First-principles data

1. V3TaNb2C6 (space group P-1, triclinic), W on the Nb site, substitution level 1/4: HSE (remark: doubtful: it includes the strain energy of another functional's geometry) ΔE_sub 1.6 eV